AlGaInSb3 (Cm), uniaxially strained by -1.5% along [001] | HSE06 | energy relative to the unstrained cell: 1.195 meV/atom | uniaxial stress, positive in tension: -0.823 GPa
alpha-TeO2, uniaxially strained by -2% along [001] | SevenNet-0 (machine-learned potential) | energy relative to the unstrained cell: 1.081 meV/atom | uniaxial stress, positive in tension: -1.139 GPa
Al4GaSc3N8 (Cm), -1% biaxial strain parallel to (010) | r2SCAN | energy relative to the unstrained cell: 2.284 meV/atom | mean in-plane stress, positive in tension: -2.899 GPa
Ni4Pt (I4/m), +1.6% biaxial strain parallel to (001) | MACE-MPA-0 (machine-learned potential) | energy relative to the unstrained cell: 4.189 meV/atom | mean in-plane stress, positive in tension: 3.348 GPa